Calculated properties

Task: estimate the the study of a defect (r2SCAN+rVV10, against HSE06's band edges) result for Cl vacancy in rock-salt NaCl (space group Fm-3m).
Answer: defect formation energy at mid-gap under the most favorable growth conditions -0.78 eV